Task: estimate the DFT (r2SCAN) result for the (101) surface of Hf2Ni3Si4 [Cmce] (NSP calculation).
Answer: surface formation energy 1.80 J/m2

Task: estimate the r2SCAN+rVV10 result for the (100) surface of FI2La [I4/m].
Answer: surface formation energy 0.09 J/m2